Task: estimate the r2SCAN+rVV10 result for tetragonal AlAg2BSe4 (space group No. 82) (remark: without LO-TO splitting).
Answer: highest Γ-point phonon frequency 545 cm^-1

Q: What does DFT-r2SCAN give for orthorhombic Ce2Ba3O7 (space group No. 36) (remark: without LO-TO splitting)?
A: The highest Γ-point phonon frequency is 663 cm^-1.

Q: What does DFT-r2SCAN give for SrMgZn4P4 (space group C2/m) (remark: without LO-TO splitting)?
A: The highest Γ-point phonon frequency is 339 cm^-1.

Task: estimate the DFT-r2SCAN result for BeB2S4 (space group I-4) (remark: without LO-TO splitting).
Answer: highest Γ-point phonon frequency 707 cm^-1

Q: What does DFT-HSE06 give for tetragonal TaInSr2O6 (space group No. 87) (remark: without LO-TO splitting)?
A: The highest Γ-point phonon frequency is 841 cm^-1.

Task: estimate the DFT-HSE06 result for NaO2H (space group Cm) (remark: without LO-TO splitting).
Answer: highest Γ-point phonon frequency 2785 cm^-1

Task: estimate the DFT-r2SCAN result for tetragonal HfLiF5 (space group No. 82) (remark: without LO-TO splitting).
Answer: highest Γ-point phonon frequency 625 cm^-1

Task: estimate the r2SCAN+rVV10 result for hexagonal ordered Na0.5Li0.5ZnP (space group No. 186) (remark: without LO-TO splitting).
Answer: highest Γ-point phonon frequency 458 cm^-1

Q: What does r2SCAN+rVV10 give for monoclinic ScZnKSe3 (space group No. 11) (remark: without LO-TO splitting)?
A: The highest Γ-point phonon frequency is 283 cm^-1.

Q: What does DFT-r2SCAN give for MnSiP (space group Aea2) (remark: without LO-TO splitting)?
A: The highest Γ-point phonon frequency is 485 cm^-1.

Task: estimate the r2SCAN+rVV10 result for monoclinic RbGeCl2F (space group No. 8) (remark: without LO-TO splitting).
Answer: highest Γ-point phonon frequency 511 cm^-1

Q: What does DFT-r2SCAN give for orthorhombic CaSr3Sb2O (space group No. 71) (remark: without LO-TO splitting)?
A: The highest Γ-point phonon frequency is 342 cm^-1.